Calculated properties

crystal; symmetry; system; functional; remark; result
amorphous phase of Al2O3; -; one Ar atom, diffusion bottleneck in one simulation cell, ring of 6 Al + 6 O, center 0.88 Å from the nearest unperturbed host atom, closest contact d(Ar–Al) = 2.22 Å; r2SCAN on r2SCAN+rVV10 geometries; "not checked against measurements; a learned potential made the glass; bonds of the glass change; a lower path may be missing"; "activation energy for permeation, from the gas phase to the top of the easiest path through the glass 5.71 eV; migration barrier from the lowest-energy site to the highest saddle point on the most favorable path through the glass 4.72 eV"
amorphous SiO2 film surface with an areal OH density of 4.1/nm²; -; "reaction [C6H4N3]* + HfCl4 → Cl* + [C6H4N3]HfCl3 at a full inhibitor layer of benzotriazole (bound by benzotriazole + OH* → C6H4N3* + H2O; 2.1 per nm²), in-plane cell area 1.45 nm²"; ωB97M-V//r2SCAN+rVV10; "not checked against measurements; one patch of a glass that a learned potential made; the slab has a lower form"; "adsorbed-product state energy with respect to the isolated reactants -0.41 eV; energy of the separated products relative to the separated reactants 0.56 eV"
zinc-blende AlAs; F-43m; H on As's site; DFT-HSE06; -; highest stable charge state 2 e
the reaction H2O* + I* → HI* + OH* on Si-terminated tetragonal WSi2(112); -; -; harmonic transition-state theory on r2SCAN+rVV10//rev-vdW-DF2; "the same calculation in rev-vdW-DF2 missed its lab check on barriers; a lower minimum lies just before the saddle"; "common logarithm of the rate constant of the forward reaction in s⁻¹ per site, at 200 °C and unit coverages 9.6; common logarithm of the rate constant of the forward reaction in s⁻¹ per site, at 300 °C and unit coverages 10.1; common logarithm of the rate constant of the forward reaction in s⁻¹ per site, at 400 °C and unit coverages 10.4"
shorted metal-ferroelectric-metal structure of Pca2_1 Hf0.5Zr0.5O2(001) with W(110) as top and bottom electrodes; -; t = 8 cation layers, ordered alloy, εxx = εyy = +2%, bcc W strained to film, monodomain, abrupt interfaces, P = 0 for cubic fluorite; RPBE on r2SCAN+rVV10 geometries; the same calculation in HSE06 missed its lab check; "electron Schottky barrier height with polarization pointing away from the interface 1.34 eV; n-type Schottky barrier with polarisation pointing towards the interface 1.66 eV; hole injection barrier at the electrode from which the polarization points away 2.76 eV; EF − EV at the interface that the polarisation points towards 2.44 eV"
gas-phase reaction GeHEt3 → GeEt3 + H; -; -; PBE0-D3(BJ); -; "Ge-H bond distance to the departing ligand in the reactant complex 1.543 Å; sum of Wiberg-Mayer bond orders to the leaving ligand 0.93; relaxed force constant of the bond that breaks 250 N/m; q_Bader(leaving ligand) in the reactant -0.39 e; electronic dissociation energy to frozen fragments 361 kJ/mol"
InGaZnO4 (amorphous, low density, 4.75 g/cm³); -; "O atom (bonded to 2 Ga and 1 Zn; 3.98 Å from the defect) at an O vacancy (charge 0; the missing O was bonded to 2 In, 1 Ga and 1 Zn; nearest metals Ga at 2.0 Å, Zn at 2.5 Å, In at 2.6 Å, In at 2.9 Å and Zn at 3.3 Å)"; DFT-r2SCAN; "such values missed their lab check; a learned potential made the glass"; "¹⁷O quadrupolar coupling constant C_Q 5.26 MHz; asymmetry parameter of the nuclear quadrupole interaction 0.59"
wurtzite zinc oxide; No. 186; complex formed by N at the O position and Cu at the Zn position, charge 0, spin 1, about C1 symmetry, nucleus: O with 4 Zn at 1.98 to 1.99 Å, 3.75 Å from the atom with the most spin; DFT-HSE06; -; "Fermi contact hyperfine coupling a_iso of ¹⁷O -3.96 MHz; anisotropic ¹⁷O hyperfine coupling constant b (A∥ = a + 2b) -2.80 MHz; ¹⁷O CQ -0.52 MHz; nuclear quadrupole coupling asymmetry η 0.60; site spin magnetisation (Voronoi-cell integration) 0.030 electrons; s contribution to the site's PAW-sphere spin magnetisation 0.001 electrons"